First-principles data

Task: estimate the DFT-HSE06 result for the (11-20) surface of B2NP (space group P3m1) (8.6 Å film).
Answer: ionization potential 5.10 eV

Task: estimate the PBE+D3(BJ) result for a sheet of Sb2SSeTe (space group R3m) (2 layers) (remark: doubtful).
Answer: ionization potential 4.95 eV

Task: estimate the DFT-PBEsol result for the (100) surface of SiGe5 (space group I-4m2) (6.0 Å film, hydrogen-capped).
Answer: ionization potential 4.61 eV

Task: estimate the DFT-PBE result for a (1 1 0)-oriented surface of tetragonal CrTaO4 (space group I41md) (film 7.0 angstroms in thickness).
Answer: ionization potential 6.40 eV

Q: What does revPBE+D3 give for a (11-20)-oriented surface of hexagonal NaAuSe (space group P63/mmc) (film 4.4 angstroms in thickness)?
A: The ionization potential is 3.35 eV.

Task: estimate the SCAN result for a (11-20)-oriented surface of trigonal Ge3Si (space group P3m1) (film thickness: 6.0 Å, termination: H).
Answer: ionization potential 5.24 eV

Q: What does DFT-PBE give for the (110) surface of rock-salt PbSe (space group Fm-3m) (13.1 Å film)?
A: The ionization potential is 4.49 eV.

Task: estimate the DFT (LDA) result for a (0 1 0)-oriented surface of monoclinic PbZnS2 (space group Cm) (film 3.7 angstroms in thickness).
Answer: ionization potential 5.76 eV

Q: What does DFT-PBEsol give for a (0001)-oriented surface of alpha-Rh2O3 (film 9.2 angstroms in thickness)?
A: The ionization potential is 5.01 eV.

Task: estimate the PBE+D3 result for a (11-20)-oriented surface of trigonal Al3P2As (space group P3m1) (film 3.9 angstroms in thickness).
Answer: ionization potential 5.72 eV

Task: estimate the PBE0@PBE result for a (11-20)-oriented surface of rhombohedral CaCN2 (space group R-3m) (film 3.7 angstroms in thickness).
Answer: ionization potential 6.53 eV

Q: What does PBE+D3 give for a 2D form of monoclinic SnSSe (space group Cm) (thickness of 2 layers) (remark: doubtful)?
A: The ionization potential is 6.04 eV.

Q: What does HSE06@PBE give for the (10-10) surface of Al5InN6 (space group P31m) (9.6 Å film)?
A: The ionization potential is 6.92 eV.

Q: What does DFT-PBEsol give for a (1 0 0)-oriented surface of tetragonal YSc2InN4 (space group I-4m2) (film 9.2 angstroms in thickness)?
A: The ionization potential is 3.77 eV.

Q: What does DFT-PBEsol give for the (100) surface of In2BAs3 (space group Imm2) (5.9 Å film)?
A: The ionization potential is 4.84 eV.

Task: estimate the PW91 result for a (11-20)-oriented surface of rhombohedral Zn2SSe (space group R3m) (film 7.8 angstroms in thickness).
Answer: ionization potential 5.91 eV

Task: estimate the DFT (LDA) result for the (110) surface of half-Heusler ScNiSb (space group F-43m) (19.2 Å film).
Answer: ionization potential 3.86 eV

Q: What does DFT-PBE give for a (1 0 0)-oriented surface of tetragonal Ga4AlP2As3 (space group I-4m2) (film 3.9 angstroms in thickness)?
A: The ionization potential is 5.37 eV.

Q: What does PBE+D3(BJ) give for a 2D form of rhombohedral CdI2 (space group R-3m) (thickness of 3 layers)?
A: The ionization potential is 6.24 eV.

Task: estimate the DFT (LDA) result for a (11-20)-oriented surface of trigonal MgZnSe2 (space group P3m1) (film 4.1 angstroms in thickness).
Answer: ionization potential 6.43 eV

Q: What does DFT-PBEsol give for a (1 0 0)-oriented surface of α-PbO2 (film 10.1 angstroms in thickness)?
A: The ionization potential is 7.74 eV.

Q: What does r2SCAN+D3(BJ) give for a 2D form of monoclinic Pt2SSe3 (space group P2/m) (1 monolayer)?
A: The ionization potential is 6.06 eV.

Task: estimate the PBEsol+D3(BJ) result for a 2D form of rhombohedral InSbSe3 (space group R3m) (1 monolayer) (remark: doubtful).
Answer: ionization potential 5.73 eV

Task: estimate the HSE06@PBE result for the (110) surface of ZnCl2 (space group I-42d) (6.2 Å film).
Answer: ionization potential 8.75 eV